Computed values

Q: What does hybrid DFT (HSE06) give for RbHS (No. 11)?
A: The calculated band gap is 4.19 eV.